Computed values

At the r²SCAN level, geikielite (magnesium titanate) [R-3] shows a rms displacement along one axis at 298 K (Mg) of 0.072 Å, a rms displacement along one axis at 298 K (Ti) of 0.061 Å and a rms displacement along one axis at 298 K (O) of 0.070 Å.

According to r²SCAN+rVV10, NiMnFeS3 [P21/m] has a mean phonon frequency (Ni) of 170 cm-1, a mean phonon frequency (Mn) of 171 cm-1, a mean phonon frequency (Fe) of 202 cm-1 and a mean phonon frequency (S) of 240 cm-1.

According to r²SCAN+rVV10, orthorhombic HgTlCl3 [Pnma] has a volume of 27 Å³/atom.

At the r²SCAN+rVV10 level, tetragonal SnInO2F [P4mm] shows a switching barrier upper bound of 340 meV/atom, an ideal switching field upper bound of 56.3 MV/cm and a non-polar reference's energy above the crystal of 340 meV/atom.

According to HSE06 with spin–orbit coupling, Ba4Hf3S10 [I4/mmm] has a undoped Seebeck coefficient (900 K) of -609 μV/K.

At the r²SCAN with spin–orbit coupling level, CaCuScSeS2 [Cmcm] (remark: The undoped crystal's own electrons and holes change the coefficient by 10 μV/K or more up to 10¹⁸ per cm³ at 900 K, and the second set's often at heavier doping and lower temperature too. Those values hang on the gap, and on giving electrons and holes the same relaxation time. r2SCAN usually makes a gap too narrow. HSE06 gives these bands a gap of 1.64 eV) shows a undoped carriers of each sign (600 K) of 7.4e+15 per cm³ and a undoped carriers of each sign (900 K) of 3.8e+17 per cm³.

At the r²SCAN level, triclinic In3AuO6 [P-1] shows a calculated band gap of 1.7 eV.

At the r²SCAN+U level, monoclinic WInO2 [C2/m] shows a vibrational free energy (50 K) of 49 meV/atom, a vibrational free energy (100 K) of 45 meV/atom, a vibrational free energy (200 K) of 29 meV/atom, a vibrational free energy (298 K) of 5 meV/atom, a vibrational free energy (600 K) of -110 meV/atom and a vibrational free energy (1000 K) of -319 meV/atom.